Computed values

[r2SCAN+D3(BJ)] CF2LuSc [C2/m, monoclinic]: avg. distance from Sc to its 6 NNs = 2.257 Å, avg. distance from Lu to its 6 NNs = 2.322 Å
[HSE06] O11Sc2Ti4 [C2/m, monoclinic]: avg. distance from Sc to its 6 NNs = 2.173 Å
[HSE06] Nb2O8ScY [P2, monoclinic]: avg. distance from Sc to its 6 NNs = 2.148 Å, avg. distance from Y to its 6 NNs = 2.261 Å
[r2SCAN] LuSc2S4 [C2/m]: avg. distance from Sc to its 6 NNs = 2.599 Å, avg. distance from Lu to its 6 NNs = 2.656 Å
[r2SCAN] Cu3Ga2O6Sc [C2/m, monoclinic]: avg. distance from Sc to its 6 NNs = 2.115 Å, avg. distance from Ga to its 6 NNs = 2.000 Å